Zn₄TaNbO₉ (P3c1) by PET-OMat-S (machine-learned potential) => volume 11.4 Å³/atom
NiCo₅Ge₃ (P6₃/mcm) by PBEsol => volume 11.2 Å³/atom